DFT results

Crystal, Case, Theory, Remark, "log10(net TOF / s⁻¹) at 150 °C, without competing reactions", "log10(net TOF / s⁻¹) at 250 °C, without competing reactions", "log10(net TOF / s⁻¹) at 350 °C, without competing reactions"
non-crystalline SiO2 with 4.1 surface OH groups per square nanometer, "reaction O-[C2H6ClSi]* + Ru(EtCp)2 → O-Ru(EtCp)* + [C2H6ClSi]EtCp (Ru(EtCp)2 = bis(ethylcyclopentadienyl)ruthenium) at a full inhibitor layer of dichlorodimethylsilane (bound by SiMe2Cl2 + H* → SiC2H6Cl* + HCl; 2.8 per nm²), less one molecule per cell,, 1.45 nm² surface unit cell, gas-phase pressure of 10 Pa", transition-state theory on ωB97M-V//r²SCAN+rVV10, "not checked against measurements; from a constrained structure, not a true saddle; one patch of a glass that a learned potential made; the slab has a lower form; with estimated vibrations", -35.3, -28.0, -23.0